β-Si3N4 (P63/m) (+2% uniaxial strain along [1-100], other dimensions held) was studied in GGA-PBE, where its nearest-neighbor distance averaged over all atoms equals 1.755 Å, its d_min(Si–first shell) equals 1.754 Å and its longest center-to-vertex distance in the Si coordination polyhedron equals 1.766 Å.
HfTi3Si4 (Pmmm) (+1% biaxial strain in the (010) plane, other dimensions held) was studied in GGA-PBEsol, where its nearest-neighbor distance averaged over all atoms equals 2.647 Å, its d_min(Hf–first shell) equals 2.715 Å and its longest center-to-vertex distance in the Hf coordination polyhedron equals 2.900 Å.